Computed values

According to transition-state theory on rev-vdW-DF2//r2SCAN+rVV10, the reaction [C2H5O]* + HfCl4 → Cl* + [C2H5O]HfCl3 at a full inhibitor layer of ethanol (bound by EtOH → C2H5O* + H*; 5.1 per nm²) on clean C54-TiSi2(001) (1.57 nm² supercell, gas pressure 10 Pa) (remark: not checked against measurements; the slab has a lower form; with estimated vibrations) has a lg(r_net / s⁻¹) per site, competing pathways excluded, T = 150 °C of -8.0, a lg(r_net / s⁻¹) per site, competing pathways excluded, T = 250 °C of -6.6 and a lg(r_net / s⁻¹) per site, competing pathways excluded, T = 350 °C of -5.6.
According to transition-state theory on rev-vdW-DF2//r2SCAN+rVV10, the reaction [O]* + MoCl5 → Cl* + [O]MoCl4* at a full inhibitor layer of CF3COOH (bound by CF3COOH → C2OF3* + O* + ½ H2; 3.4 per nm²) on clean tungsten (110) surface (1.48 nm² supercell, gas pressure 10 Pa) (remark: not checked against measurements; other bonds change too; the product can fall back, so it assumes a further step that takes 1 s; with estimated vibrations) has a lg(r_net / s⁻¹) per site, competing pathways excluded, T = 250 °C of -0.1, a lg(r_net / s⁻¹) per site, competing pathways excluded, T = 400 °C of -3.2 and a lg(r_net / s⁻¹) per site, competing pathways excluded, T = 550 °C of -5.1.
At the transition-state theory on optB88-vdW//r2SCAN+rVV10 level, the reaction [C4H9S]* + Ru(dmbd)(CO)3 → [C4H9S]Ru(dmbd)(CO)2* + CO (Ru(dmbd)(CO)3 = tricarbonyl(2,3-dimethylbutadiene)ruthenium) at a full inhibitor layer of butanethiol (bound by BuSH → C4H9S* + ½ H2; 5.6 per nm²), less one molecule per cell, on TiN (100), bare (1.78 nm² supercell, gas pressure 10 Pa) (remark: not checked against measurements; a spectator ligand has slipped on or left its metal; from a constrained structure, not a true saddle; its electronic state is in doubt; the reference layer relaxed to a lower form; the separated products may be too high; with estimated vibrations) shows a lg(r_net / s⁻¹) per site, competing pathways excluded, T = 150 °C of -29.0, a lg(r_net / s⁻¹) per site, competing pathways excluded, T = 250 °C of -24.1 and a lg(r_net / s⁻¹) per site, competing pathways excluded, T = 350 °C of -20.8.
According to transition-state theory on optB88-vdW//r2SCAN+rVV10, the reaction MoO2(acac)2 → MoO(acac)2* + O* (MoO2(acac)2 = bis(acetylacetonato)dioxomolybdenum) on clean molybdenum (110) surface (1.54 nm² supercell, gas pressure 10 Pa) (remark: r2SCAN+rVV10 missed its lab check on sticking probabilities; a higher saddle may lie on the way; a lower path may exist; a structure isn't fully relaxed; an unconfirmed saddle; other bonds change too; the adsorbed molecule has a nearly broken bond; with estimated vibrations) has a lg(r_net / s⁻¹) per site, competing pathways excluded, T = 150 °C of 4.2, a lg(r_net / s⁻¹) per site, competing pathways excluded, T = 250 °C of 4.1, a lg(r_net / s⁻¹) per site, competing pathways excluded, T = 350 °C of 4.1 and a lg(r_net / s⁻¹) per site, competing pathways excluded, T = 450 °C of 4.0.
At the transition-state theory on rev-vdW-DF2//r2SCAN+rVV10 level, the reaction O-H* + HBpin → O-B(pin)* + H2 (HBpin = pinacolborane) on SiOCH, modeled as methylated amorphous SiO2 with 2.8 Si-CH3 and 1.4 OH per nm² (1.45 nm² supercell, gas pressure 10 Pa) (remark: this method missed its lab check on sticking probabilities; one patch of a glass that a learned potential made; the slab may have a lower form) shows a lg(r_net / s⁻¹) per site, competing pathways excluded, T = 150 °C of -11.8, a lg(r_net / s⁻¹) per site, competing pathways excluded, T = 250 °C of -9.7, a lg(r_net / s⁻¹) per site, competing pathways excluded, T = 350 °C of -8.3 and a lg(r_net / s⁻¹) per site, competing pathways excluded, T = 450 °C of -7.2.
At the transition-state theory on r2SCAN+rVV10 level, the reaction Hf(NEtMe)4 → Hf(NEtMe)3* + NEtMe* (Hf(NEtMe)4 = tetrakis(ethylmethylamido)hafnium) at a full inhibitor layer of bis(dimethylamino)dimethylsilane (bound by SiMe2(NMe2)2 → SiC6H17N2* + ½ H2; 1.9 per nm²), less one molecule per cell, on bare Ru(0001) (1.57 nm² cell, gas at 10 Pa) (remark: not checked against measurements; an unconfirmed saddle; the product can fall back, so it assumes a further step that takes 1 s; with estimated vibrations) shows a lg(r_net / s⁻¹) per site, competing pathways excluded, T = 150 °C of -7.5, a lg(r_net / s⁻¹) per site, competing pathways excluded, T = 250 °C of -9.9 and a lg(r_net / s⁻¹) per site, competing pathways excluded, T = 350 °C of -11.6.
At the transition-state theory on r2SCAN+rVV10 level, the reaction N-H* + Ru(EtCp)(NC4H4) → N-Ru(EtCp)* + pyrrole (Ru(EtCp)(NC4H4) = (ethylcyclopentadienyl)(pyrrolyl)ruthenium) on β-Si3N4(0001) with 6.0 OH/nm² and 6.0 NH/nm² (1.50 nm² supercell, gas pressure 10 Pa) (remark: this method missed its lab check on sticking probabilities; a higher saddle may lie on the way; other bonds change too; the saddle may be that of another motion; the slab has a lower form; with estimated vibrations) shows a lg(r_net / s⁻¹) per site, competing pathways excluded, T = 150 °C of -9.4, a lg(r_net / s⁻¹) per site, competing pathways excluded, T = 250 °C of -6.9, a lg(r_net / s⁻¹) per site, competing pathways excluded, T = 350 °C of -5.4 and a lg(r_net / s⁻¹) per site, competing pathways excluded, T = 450 °C of -4.5.
According to transition-state theory on optB88-vdW//r2SCAN+rVV10, the reaction SiH3Me → SiH2Me* + H* (SiH3Me = methylsilane) on Ge(100)-(2×1) with H-Ge-Ge-H surface dimers (one H per dimer atom) (1.28 nm² supercell, gas pressure 10 Pa) (remark: r2SCAN+rVV10 missed its lab check on sticking probabilities; the product can fall back, so it assumes a further step that takes 1 s; with estimated vibrations) has a lg(r_net / s⁻¹) per site, competing pathways excluded, T = 150 °C of -13.9, a lg(r_net / s⁻¹) per site, competing pathways excluded, T = 250 °C of -10.9, a lg(r_net / s⁻¹) per site, competing pathways excluded, T = 350 °C of -9.7 and a lg(r_net / s⁻¹) per site, competing pathways excluded, T = 450 °C of -9.9.
At the transition-state theory on HSE06-D3(BJ)//r2SCAN+rVV10 level, the reaction W(CO)6 → W(CO)5* + CO at a full inhibitor layer of aniline (bound by aniline + OH* → C6H6N* + H2O; 4.5 per nm²), less one molecule per cell, on amorphous Al2O3 with 7.2 OH per nm² (1.11 nm² cell, gas at 10 Pa) (remark: not checked against measurements; from a constrained structure, not a true saddle; one patch of a glass that a learned potential made; the slab has a lower form; with estimated vibrations) shows a lg(r_net / s⁻¹) per site, competing pathways excluded, T = 150 °C of -29.0, a lg(r_net / s⁻¹) per site, competing pathways excluded, T = 250 °C of -23.6 and a lg(r_net / s⁻¹) per site, competing pathways excluded, T = 350 °C of -19.9.
According to transition-state theory on r2SCAN+rVV10, the reaction HfCl4 → HfCl3* + Cl* at a full inhibitor layer of (dimethylamino)trimethylsilane (bound by SiMe3(NMe2) → SiC3H9* + C2H6N*; 0.8 per nm²) on bare a-HfO2 (1.19 nm² supercell, gas pressure 10 Pa) (remark: not checked against measurements; from a constrained structure, not a true saddle; one patch of a glass that a learned potential made; the product can fall back, so it assumes a further step that takes 1 s; with estimated vibrations) has a lg(r_net / s⁻¹) per site, competing pathways excluded, T = 150 °C of 3.4, a lg(r_net / s⁻¹) per site, competing pathways excluded, T = 250 °C of 2.8 and a lg(r_net / s⁻¹) per site, competing pathways excluded, T = 350 °C of 2.4.
At the transition-state theory on r2SCAN+rVV10 level, the reaction O-H* + Ru(EtCp)2 → O-Ru(EtCp)* + EtCpH (Ru(EtCp)2 = bis(ethylcyclopentadienyl)ruthenium) at a full inhibitor layer of aniline (bound by aniline + OH* → C6H6N* + H2O; 2.7 per nm²) on amorphous TiO2 with 4.1 OH per nm² (1.46 nm² cell, gas at 10 Pa) (remark: not checked against measurements; one patch of a glass that a learned potential made; with estimated vibrations) shows a lg(r_net / s⁻¹) per site, competing pathways excluded, T = 150 °C of -20.2, a lg(r_net / s⁻¹) per site, competing pathways excluded, T = 250 °C of -16.6 and a lg(r_net / s⁻¹) per site, competing pathways excluded, T = 350 °C of -14.2.
According to transition-state theory on HSE06-D3(BJ)//r2SCAN+rVV10, the reaction Si-H* + GeCl4 → Si-Cl* + GeHCl3 on Si(100)-(2×1) with H-Si-Si-H surface dimers (one H per dimer atom) (1.18 nm² supercell, gas pressure 10 Pa) (remark: r2SCAN+rVV10 missed its lab check on sticking probabilities) has a lg(r_net / s⁻¹) per site, competing pathways excluded, T = 150 °C of -10.8, a lg(r_net / s⁻¹) per site, competing pathways excluded, T = 250 °C of -8.6, a lg(r_net / s⁻¹) per site, competing pathways excluded, T = 350 °C of -7.1 and a lg(r_net / s⁻¹) per site, competing pathways excluded, T = 450 °C of -6.0.
At the transition-state theory on ωB97M-V//r2SCAN+rVV10 level, the reaction C4H12NOSi* + H2 → C4H13NOSi + H* at a full inhibitor layer of bis(dimethylamino)dimethylsilane (bound by SiMe2(NMe2)2 + H* → SiC4H12N* + C2H7N; 3.1 per nm²) on amorphous Ta2O5 with 4.7×10¹⁴ OH/cm² (1.27 nm² supercell, gas pressure 10 Pa) (remark: r2SCAN+rVV10 missed its lab check on layers' densities and losses; an unconfirmed saddle; one patch of a glass that a learned potential made; the loss may only thin the layer; the slab has a lower form; with estimated vibrations) shows a lg(r_net / s⁻¹) per site, competing pathways excluded, T = 150 °C of -20.1, a lg(r_net / s⁻¹) per site, competing pathways excluded, T = 250 °C of -14.5, a lg(r_net / s⁻¹) per site, competing pathways excluded, T = 350 °C of -10.9 and a lg(r_net / s⁻¹) per site, competing pathways excluded, T = 450 °C of -8.5.